{"formula": "B2 AlRu", "xc": "RPBE", "remark": "not checked against measurements", "Drude plasma frequency squared, (ħω_p,D)² [eV²]": 57.3}
{"formula": "H loss from cyclo[CH₂CHCHCH₂CHCHCHCH]* to the surface, giving cyclo[CH₂CHCHCHCHCHCHCH]* + H*, on Cu(111)", "xc": "RPBE//rev-vdW-DF2", "remark": "the reactant is unbound in this method, so this means little", "reaction barrier measured from the adsorbed reactant [eV]": 0.65}